First-principles data

5-cation-layer unsupported (011) slab of polar Pmn2_1 HfO2, positive termination with F⁻ attached, negative termination with O substituted by F, 1 of each per 43 Å² in-plane cell, indices in the 3.4 × 5.1 × 3.8 Å basis / PBEsol on r²SCAN+rVV10 geometries (remark: not checked against measurements; includes the effect of the field from its faces' net charge; it may have no barrier to the lower form; only metastable) / excess energy per surface area (mean of both faces, relative to the crystal and free HF and H2O at 0 K) 0.793 J/m² / energy relative to the bulk monoclinic (P21/c) phase and free HF and H2O at 0 K 330.1 meV per cation
T-phase (P42/nmc) Hf0.5Zr0.5O2 (112) film with 8 layers of metal ions and vacuum on both sides, Miller indices referred to a 3.6 × 3.6 × 5.2 Å cell, alternating Hf and Zr planes, 1×2 supercell, clean surfaces / r²SCAN+rVV10 (remark: not checked against measurements; the film left that phase as it relaxed, and what it became depends on the search) / excess energy per surface area (mean of both faces, relative to the crystal) 1.773 J/m² / energy relative to the bulk monoclinic (P21/c) phase 602.2 meV per cation / magnitude of the difference between its faces' vacuum levels 0.00 eV
unsupported 6-cation-layer (001) slab cleaved from ferroelectric o-ZrO2 (Pca21), polar axis along c, 2 × (O → 2 F) per face per 27 Å² cell, face polarity as cut / one-shot HSE06 on r²SCAN+rVV10 orbitals and geometries (remark: not checked against measurements; the film left that phase as it relaxed, and what it became depends on the search) / excess energy per surface area (mean of both faces, relative to the crystal and free HF and H2O at 0 K) -1.541 J/m² / energy relative to the bulk monoclinic (P21/c) phase and free HF and H2O at 0 K -365.5 meV per cation